First-principles data

[r2SCAN+rVV10] CaPb (110) (P4/mmm), film 12.6 angstroms in thickness: vacuum work function = 3.33 eV
[WC] Fe3CoPt4 (110) (P4/mmm), film 3.8 angstroms in thickness: average DOS within approximately ±0.2 eV of the Fermi level = 1.129 states/eV per atom, spin polarization around the Fermi energy = -70.90 %, highest spin magnetic moment among all atomic sites = 3.299 Bohr magnetons
[MS1] Sn3Ge5Te8 (Cm) (remark: doubtful: it includes the strain energy of another functional's geometry): formation enthalpy = -0.06 eV/atom
[HISS] MoRu6Al5 (Immm): average DOS within approximately ±0.4 eV of the Fermi level = 0.247 states/eV per atom
[DD-RSH-CAM] PbBrI (R-3m), neutral point defect Pb_i, cell size N_atoms = 24: computed energy separation between the highest filled and lowest empty states = 1.615 eV
[r2SCAN+D3(BJ)-ATM] YZnPS (R-3m): CBM effective mass = 0.38 m_e
[r²SCAN] Zr2Ti3Ge4 (P21/c), (010) surface, 10.3 Å film: average DOS within approximately ±0.2 eV of the Fermi level = 0.709 states/eV per atom
[HSE06] HfTe2Cl2 (C2/m), (110) surface, 10.7 Å film (remark: doubtful: it includes the strain energy of another functional's geometry): surface formation energy = 0.01 J/m2